Crystal & Symmetry & Theory & Result \\
\hline
ordered Ba$_{0.5}$Sr$_{2.5}$SnTe$_{4}$ & No. 38 & PET-OMAD-S (machine-learned potential) & shear modulus (Hill average) 18.83 GPa; Young's modulus (Hill average) 47.45 GPa; highest zone-centre vibration of the computed cell 144.8 cm⁻¹; energy of mixing from Ba3SnTe4 and Sr3SnTe4 in the Pmm2 structure 6.717 meV/atom; Poisson's ratio (Hill average) 0.260; longitudinal speed of sound in a polycrystal 3.310 km/s \\
BaKMo$_{6}$Te$_{6}$ & No. 174 & PET-OMat-S (machine-learned potential) & shear modulus (Hill average) 19.64 GPa; Young's modulus (Hill average) 49.66 GPa; highest zone-centre vibration of the computed cell 261.4 cm⁻¹; energy of mixing from BaMo3Te3 and KMo3Te3 in the P63/m structure -8.073 meV/atom; Poisson's ratio (Hill average) 0.265; longitudinal speed of sound in a polycrystal 3.045 km/s \\